MoAlO₂ in No. 166, at 8 GPa by PBEsol+DMFT → theoretical E_gap 0.00 eV